Computed values

MoBr4 on Al-precovered Mo(110) (14.3 Al/nm²), periodic surface cell of 1.12 square nanometres; rev-vdW-DF2 (remark: this method missed its lab check on clean surfaces; it may split as it lands); adsorption energy E_ads (negative = bound): -3.78 eV